r²SCAN gives interstitial B at the coincidence interface of tetragonal WSi2(110) with Ti-terminated TiN(111) (one solute atom per 0.71 nm², matched at 4:9 surface cells, rotated by 0.2°, TiN strained by 1.2% and 0.4%) (remark: not checked against measurements; an idealized interface, with no sites tried inside the TiN; the conductor would break within itself first) an energy to move a solute from an interstitial site in bulk WSi2 to the TiN fracture surface (negative if bound) of -2.40 eV.
r²SCAN predicts that interstitial hydrogen at the coincidence interface joining the (110) face of tetragonal WSi2 to the tantalum-terminated (0001) face of TaN in the WC structure (0.71 nm² of interface per solute atom, surface cell ratio 4:9, relative rotation 0.2°, residual TaN strain 3.1% / 2.3%) (remark: not checked against measurements; an idealized interface, with no sites tried inside the TaN; the host has moments that may be an artifact; the conductor would break within itself first) has a free-surface segregation energy from an interstitial site in bulk WSi2 (negative if bound), solute on the WSi2 fracture surface of -2.07 eV.